Computed values

PBEsol on HSE06 geometries predicts that the N–Ag complex (N<sub>O</sub>–Ag<sub>Zn</sub>) in wurtzite zinc monoxide (P6<sub>3</sub>mc, no. 186) (charge +2, spin 1, about Cs symmetry, nucleus: Zn with 4 O at 1.92 to 2.11 Å, 2.89 Å from the atom with the most spin, mean of 2 alike) (remark: the isotropic part lacks core polarization) has an a<sub>iso</sub>(⁶⁷Zn) of 7.41 MHz and a ⁶⁷Zn dipolar hyperfine coupling T (A∥ = a<sub>iso</sub> + 2T) of 1.39 MHz.
PBEsol on HSE06 geometries predicts that Rh substituting for Ga in indium gallium zinc oxide (P2/m, no. 10) (Ga and Zn ordered in rows, charge 0, spin 1, about Cs symmetry, nucleus: Zn with 4 O at 1.97 to 1.99 Å, 3.36 Å from the atom with the most spin, mean of 2 alike) (remark: the isotropic part lacks core polarization) has an a<sub>iso</sub>(⁶⁷Zn) of 4.53 MHz and a ⁶⁷Zn dipolar hyperfine coupling T (A∥ = a<sub>iso</sub> + 2T) of 0.81 MHz.
DFT-HSE06 gives the Zn–N complex (Zn<sub>Al</sub>–N<sub>O</sub>) in α-aluminum(III) oxide (R-3c, no. 167) (charge +1, spin 1/2, about C1 symmetry, nucleus: Zn with 4 O at 1.84 to 2.01 Å and 1 N at 2.22 Å, part of the defect, 2.22 Å from the atom with the most spin) (remark: this charge is never the stable one; the isotropic part lacks core polarization) an a<sub>iso</sub>(⁶⁷Zn) of -16.4 MHz and a ⁶⁷Zn dipolar hyperfine coupling T (A∥ = a<sub>iso</sub> + 2T) of -2.99 MHz.
DFT-HSE06 predicts that Al on Sn's site next to Zn on Sn's site in rutile SnO2 (P42/mnm) (charge -2, spin 1/2, about Cs symmetry, nucleus: Zn with 5 O at 2.04 to 2.10 Å, part of the defect, 2.35 Å from the atom with the most spin) (remark: the isotropic part lacks core polarization) has an a<sub>iso</sub>(⁶⁷Zn) of -4.17 MHz and a ⁶⁷Zn dipolar hyperfine coupling T (A∥ = a<sub>iso</sub> + 2T) of -0.16 MHz.
DFT-HSE06 gives Zn substituting for Ge in rutile germanium(IV) oxide (charge 0, spin 1, about Cs symmetry, nucleus: Zn with 6 O at 1.94 to 2.09 Å, part of the defect, 2.09 Å from the atom with the most spin) (remark: the isotropic part lacks core polarization) an a<sub>iso</sub>(⁶⁷Zn) of -32.5 MHz and a ⁶⁷Zn dipolar hyperfine coupling T (A∥ = a<sub>iso</sub> + 2T) of 10.8 MHz.
DD-PBE0 on HSE06 geometries gives Zn substituting for Si in zinc-blende carborundum (3C polytype, charge 0, spin 1, about C3v symmetry, nucleus: Zn with 4 C at 1.96 to 2.09 Å, part of the defect, 2.08 Å from the atom with the most spin) (remark: the isotropic part lacks core polarization) an a<sub>iso</sub>(⁶⁷Zn) of -36.8 MHz and a ⁶⁷Zn dipolar hyperfine coupling T (A∥ = a<sub>iso</sub> + 2T) of -5.83 MHz.